Calculated properties

Formula, Space group, System, Theory, Remark, Result
PuCo2Si2, No. 69, "+2.25% uniaxial strain along [100], other dimensions held", r²SCAN, -, total magnetic moment per atom 0.02 μ_B/atom
Sn3PbO8, Pm, +1% biaxial strain in the (001) plane, PBEsol, -, median optical transition energy 6.571 eV; E(ε) − E(0) 1.386 meV per atom; direction-averaged in-plane stress σ_ip (positive for tension) 1.952 GPa
Y2Al3Si2, No. 12, -, PET-OMat-S (machine-learned potential), -, E_form -0.53 eV atom⁻¹
Mg2In3MnS8, No. 166, at 1 GPa, r²SCAN, -, electronic DOS in a window of about ±0.4 eV centered on the Fermi energy 0.144 states/eV per atom; spin polarization near the Fermi level 99.73 %; largest local spin magnetic moment μ_spin 3.961 μ_B
BaSnSb2O8, No. 12, -, r²SCAN, -, mean atomic volume 16.5 A^3/atom
WAl5, No. 155, +1% biaxial strain in the (10-10) plane, HSE06, -, theoretical band-gap energy 0.00 eV
ordered Hg0.75Zn0.25S, No. 38, -, SOGGA11, -, bulk modulus 43 GPa
In2AlBN4, Pm, -, r²SCAN, -, length of lattice vector a 5.018 Å; cell parameter along the b axis 3.198 Å; lattice parameter c 5.711 Å; volumetric mass density 5.863 g/cm³; average nearest-neighbor distance 1.799 Å; lattice angle β of the conventional cell 91.52 °
Cd2Hg3S3Se2, No. 44, -, PET-OMAD-S (machine-learned potential), -, modulus of rigidity (Hill average) 13.88 GPa; Hill Young's modulus E_H 38.38 GPa; ν (Hill average) 0.383; aggregate compressional wave velocity V_P 3.283 km s⁻¹; polycrystalline shear wave velocity 1.429 km s⁻¹; θ_D^el 161.3 K
aluminum telluride (Al2Te3), No. 109, -, PBEsol, -, mean atomic volume 34.4 A^3/atom
Sr2Os4GeP3, No. 38, on the lattice of Sr2Fe4GeP3, PBEsol, -, theoretical band-gap energy 0.00 eV
V5ReRu4, No. 123, -, MACE-MPA-0 (machine-learned potential), -, bulk modulus 232 GPa
CuNi2In, No. 119, -, SevenNet-l3i5 (machine-learned potential), -, E_form -0.04 eV atom⁻¹
MgBi2O6, No. 113, -, MACE-MPA-0 (machine-learned potential), -, wavenumber of the lowest-lying optical phonon at the Brillouin zone centre (negative if imaginary) 61.22 1/cm
Sr2Cu2CdGe3, No. 38, -, PBEsol, without LO-TO splitting, maximum zone-center phonon frequency (no LO-TO splitting) 205 1/cm
CdBiP, C2, -, PET-OMat-S (machine-learned potential), -, bulk modulus 28 GPa
Ca2In, Cmcm, at 3 GPa, HSE06, -, theoretical band-gap energy 0.00 eV
Be2GeSiAs4, No. 1, -, PET-OMAD-S (machine-learned potential), -, modulus of rigidity (Hill average) 47.56 GPa; Hill Young's modulus E_H 117.0 GPa; highest zone-center phonon frequency of the computed cell 578.7 1/cm; relative energy vs. I-4 ordering 25.53 meV per atom; ν (Hill average) 0.230; aggregate compressional wave velocity V_P 5.479 km s⁻¹
RuYF6, R-3m, -, PBEsol+DMFT, -, theoretical band-gap energy 2.56 eV
Li2SrGeSe4, I-42m, at 0.5 GPa, HSE06, -, strong-absorption onset (α = 10 μm⁻¹) 3.860 eV; optical reflectance for 589 nm light 17.31 %; n at 589 nm 2.425; optical extinction coefficient at a wavelength of 589 nm 0.000; n at 193 nm 2.651; optical extinction coefficient at a wavelength of 193 nm 1.817
C22H18O2, P-1, at 1 GPa, HSE06+D3(BJ), -, "theoretical direct gap E_g,dir 3.021 eV"
Ga4BP5, No. 119, -, HSE06, -, theoretical band-gap energy 1.42 eV
InGaS3, Cmc21, +1% uniaxial strain along [001], PET-OMAD-S+D3(BJ) (machine-learned potential), -, E(ε) − E(0) 0.733 meV per atom; stress along the uniaxial loading direction (positive for tension) 1.109 GPa
carbon dioxide (CO2), No. 136, -, SCAN+rVV10, -, theoretical band-gap energy 7.11 eV